Calculated properties

[r²SCAN+rVV10] a 2-atom Al cluster on TiN(111), with a full layer of NH in the places of the next N, lowest flat-lying form (remark: an idealized termination): minimum intra-cluster Al-Al bond length = 2.95 Å, nearest-neighbor distance to a surface N atom = 1.92 Å, Σq_Bader over the cluster atoms = 3.02 e, sum of the Hirshfeld spin moments of the cluster atoms = 0.6 μB, E_adh (vs. isolated cluster at its as-adsorbed geometry, positive if bound) = 5.23 eV